Within GGA-PBEsol, YInTe2 (space group R-3m) is found to have a c44 of 33.94 GPa, a polycrystalline Poisson's ratio ν (Hill average) of 0.224, a longitudinal sound velocity vl (polycrystalline) of 3.261 km/s, a transverse acoustic velocity vT in polycrystalline form of 1.944 km/s and an elastic-constant Debye temperature TD of 202.1 K.
La2PTe (space group P4/mmm) was studied in PET-OMat-S (machine-learned potential), where its c44 equals 18.80 GPa, its polycrystalline Poisson's ratio ν (Hill average) equals 0.287, its longitudinal sound velocity vl (polycrystalline) equals 4.314 km/s, its transverse acoustic velocity vT in polycrystalline form equals 2.360 km/s and its elastic-constant Debye temperature TD equals 249.7 K.